Calculated properties

crystal	symmetry	case	functional	result
1T-tin diselenide	-	two-dimensional structure, 3-layer-thick film	PBE+D3(BJ)	⟨dNN⟩ 2.730 Å; distance between the outermost atomic planes 15.24 Å; average spacing between neighboring layers 6.021 Å
ordered Hf2.5Zr0.5N4	R-3m	-	PET-OMat-S (machine-learned potential)	polycrystalline transverse sound velocity 2.845 km/s; θD from the mean sound velocity 400.4 K